Simulation summary

Q: What does r2SCAN meta-GGA give for O at a substitutional site in diamond-cubic Ge (Fd-3m) (defect charge 0, lattice constants taken from experiment)?
A: The Bader charge of Ge (mean over 2 atoms 1.9 Å from the defect's centre) is 0.57 e, the Bader charge of Ge (mean over 2 atoms 2.9 Å from the defect's centre) is 0.10 e, the Bader charge of Ge (mean over 4 atoms 3.4 Å from the defect's centre) is -0.02 e, the Bader charge of Ge (mean over 6 atoms 3.9 Å from the defect's centre) is 0.01 e, the Bader charge of Ge (one atom 4.4 Å from the defect's centre) is 0.00 e and the Bader charge of Ge (mean over 2 atoms 4.7 Å from the defect's centre) is -0.02 e.

Q: What does r2SCAN on r2SCAN+rVV10 geometries give for a surface Ge atom (bonded to 2 Si and Ge, and to Si of the adsorbate; 0.5 Å below the adsorbate-free surface's top heavy atom) beside reacted SiH2I2 (split into H2ISi (on Ge and Si) and I (on Si)) on p(2×2) asymmetric-dimer phase of clean Si0.5Ge0.5(100) (areal coverage of 0.82 per square nanometer) (remark: one random arrangement of the alloy; other products may be lower)?
A: The Bader charge of Ge (ground state) is -0.24 e and the Bader charge of Ge (with the core hole, counting its charge) is -0.89 e.